DFT results

Crystal, System, Theory, Yttrium–fluorine Wiberg bond order (WBO), Wiberg bond order of the Y–hydroxide bond, Lowest Y–H2O bond order (Wiberg), max Wiberg BO for Y–aqua bonds
[YF2(OH)(H2O)4](aq), "capped octahedral, singlet", ωB97M-V/SMD//B3LYP-D4 with no outer waters, 0.56, 0.59, 0.24, 0.26
[YF(OH)(H2O)6]⁺(aq), "triangular dodecahedral, 2S+1 = 1", ωB97M-V/SMD//B3LYP-D4 with no outer waters, 0.57, 0.66, 0.23, 0.27